Crystal	Symmetry	Case	Theory	Remark	Result	expt.
monoclinic arsenic triselenide (As2Se3)	C2/m, No. 12	freestanding sheet, 2-layer-thick film	RPBE+D3	-	electron affinity 4.26 eV	-
orthorhombic TiTaAl4 (010) surface	Amm2, No. 38	7.8 Å slab	DFT-PBE	-	work function 4.34 eV	-
rhombohedral sodium bismuth sulfide (NaBiS2)	R-3m, No. 166	(11-20) surface, 12.2 Å slab	rSCAN	-	ionization energy 5.03 eV	-
rhombohedral Al2CS (11-20) surface	R-3m, No. 166	9.6 Å slab	DFT-PBEsol	doubtful: the gap is so narrow that the bands may be crossed or inverted	calculated smallest direct gap 0.419 eV	-
trigonal ScAlN2	P3m1, No. 156	-	GLLB-SC	-	calculated smallest direct gap 5.799 eV	-
rhombohedral CsCrS2	R-3m, No. 166	-	DFT-r2SCAN	-	largest spin moment on one atom 2.884 μB	-
rhombohedral InGaNAs	R3m, No. 160	-	DFT-r2SCAN	doubtful	density of states within about 0.4 eV of the Fermi level 0.066 states/eV per atom	-
Bi2InSbTe6	-	S substituting for Te (site 2 of 6) in a sheet, 1 in 12	HSE06@PBE	doubtful	electron affinity 4.55 eV	-
chalcopyrite cadmium tin arsenide (110) surface	-	4.3 Å slab	DFT-PBE	-	calculated smallest direct gap 1.090 eV	bulk CdSnAs2 (chalcopyrite, I-42d): band gap 0.26 eV (298 K)
rhombohedral indium sulfide (In2S3)	R-3m, No. 166	freestanding sheet, 2-layer-thick film	DFT-HSE06	-	ionization energy 7.37 eV	-
MgCu2-type ScNi2	-	Ti replacing Sc, 1/8 substitution	DFT-PBEsol	-	density of states within about 0.4 eV of the Fermi level 0.852 states/eV per atom	-
Ti3NbN4	P4/mmm	(110) surface, 6.5 Å film	DFT-PBE	-	mean distance to the nearest neighbour 2.062 Å; distance between the film's outermost nuclei 4.638 Å; shortest distance between two atoms 1.989 Å	-
Al2PAs	R3m	neutral P-on-Al antisite (next to 3 As and 1 P), 64-atom cell, from the pure elements	PET-OMat-S (machine-learned potential)	-	formation energy 2.42 eV	-
Cu3Au-type HfRh3	-	Ti replacing Hf, 1/8 substitution	DFT-r2SCAN	-	density of states within about 0.4 eV of the Fermi level 0.801 states/eV per atom	-
epsilon-iron monosilicide (001) surface	-	6.6 Å slab	DFT-r2SCAN	-	largest spin moment on one atom 2.555 μB	-
t-zirconia (100) surface	-	3.6 Å slab	DFT-PBEsol	-	mean distance to the nearest neighbour 1.981 Å; distance between the film's outermost nuclei 1.887 Å; shortest distance between two atoms 1.981 Å	-
monoclinic Ti5CN4	C2/m, No. 12	neutral Ti vacancy (next to 2 C and 4 N), cell size N_atoms = 30	DFT-r2SCAN	-	density of states within about 0.4 eV of the Fermi level 0.287 states/eV per atom	-
trigonal Al2NP (11-20) surface	P3m1, No. 156	3.5 Å slab	DFT-HSE06	-	calculated band gap 3.58 eV	-
triclinic TiVMo2S8	P-1, No. 2	-	r2SCAN+rVV10	doubtful	formation energy -1.04 eV per atom	-
orthorhombic HInO2 (100) surface	Pmn21, No. 31	6.7 Å slab	DFT-PBE	-	ionization energy 6.68 eV	-
rhombohedral Mg2PBr (11-20) surface	R3m, No. 160	12.7 Å slab	DFT-PBE	-	electron affinity 4.11 eV	-
rhombohedral Li2NbAsO6	R3, No. 146	Hf replacing Nb, 1/4 substitution	DFT-PBEsol	-	calculated widest gap near the Fermi level 2.882 eV; calculated gap between filled and empty levels 0.000 eV	-
orthorhombic barium cuprate (BaCuO2)	Cmcm, No. 63	-	PBEsol+D3(BJ)	-	density of states within about 0.4 eV of the Fermi level 0.182 states/eV per atom	-
B2NP	-	slab cut parallel to the (11-20) plane, around 7 Å in thickness, indices relative to the ordered structure's axes, outermost P exchanged for As	DFT-PBEsol	-	ionization energy 4.85 eV	-
rhombohedral AuInSe2	R3m, No. 160	freestanding sheet, thickness 1 layer	MACE-MPA-0 (machine-learned potential)	doubtful: it includes the strain energy of another functional's geometry	formation energy -0.26 eV per atom	-
orthorhombic WMoSSe3	Pmn21, No. 31	-	r2SCAN+D3(BJ)	-	hole mass (harmonic mean over directions) 0.858 m_e; shear modulus (Hill average) 38.64 GPa; Young's modulus (Hill average) 93.63 GPa; Poisson's ratio (Hill average) 0.212	-
niobium disulfide (NbS2)	-	freestanding sheet	DFT-PBE	-	work function 5.37 eV	-
W2MoReSe4S4	-	freestanding sheet	DFT-r2SCAN	doubtful: it includes the strain energy of another functional's geometry	energy of mixing from W2MoReS8 and W2MoReSe8 as such sheets -7.335 meV/atom	-
hexagonal Al3Si	P63/mmc, No. 194	-	DFT-PBE	-	formation energy 0.12 eV per atom	-
rhombohedral NbSSe	R3m, No. 160	-	DFT-PBE	-	density of states within about 0.2 eV of the Fermi level 0.885 states/eV per atom; mean Fermi velocity 2.336 10⁵ m/s	-
orthorhombic Ta2NbWAl12	Pmmm, No. 47	neutral Al vacancy (site 2 of 6), cell size N_atoms = 32	DFT-PBEsol	-	density of states within about 0.4 eV of the Fermi level 0.251 states/eV per atom	-
niobium (Nb)	-	(001) surface, 6.6 Å slab	DFT-PBE	-	density of states within about 0.2 eV of the Fermi level 1.826 states/eV per atom	-